DFT results

According to r2SCAN, orthorhombic IrMn2 [Pnma] has a net magnetic moment of 0.00 μB per atom.
At the r²SCAN+rVV10 level, CrCl [C2/m] shows a net magnetic moment of 0.00 μB per atom.
According to r²SCAN+rVV10, orthorhombic caesium nitrite [Imm2] has a net magnetic moment of 0.00 μB per atom.
At the PBE level, LuCu2 [P6/mmm] shows a formation energy of -0.25 eV per atom.
When Zn2SiO4 (willemite, R-3) is measured, the band gap is 5.4 eV. According to HSE06, zinc orthosilicate phase II has a theoretical least direct gap of 4.81 eV.
According to r2SCAN, MgAlZrN3 [R3m] has a net magnetic moment of 0.00 μB per atom.
According to r2SCAN, tetragonal HfPbN2 [P4/nmm] has an electronic permittivity by r2SCAN of 11.54.
At the r2SCAN level, monoclinic Pb5MgLi2 [C2/m] shows a formation energy of -0.13 eV per atom.